DFT results

Task: estimate the DFT (r2SCAN) result for an isolated 3.1 nm thick (111) slab of gold in Fm-3m, #225 (13 monolayers).
Answer: density of states at the Fermi level 0.278 states/(eV atom)

Q: What does HSE06 on r2SCAN geometries give for an In atom (bonded to 5 O; 3.38 Å from the defect) at interstitial H (charge -1; as a hydroxyl; nearest metals In at 2.4 Å, In at 2.6 Å, Zn at 2.6 Å, In at 2.6 Å and In at 3.3 Å) in amorphous In-Ga-Zn-O (In:Ga:Zn = 2:1:1) (remark: such values missed their lab check, which had only other elements; a learned potential made the glass; it may ionize in a larger cell; metals trap two of the electrons, and in HSE06 such forms are almost never as stable as charge +1)?
A: The quadrupole coupling C_Q of ¹¹⁵In is 207 MHz.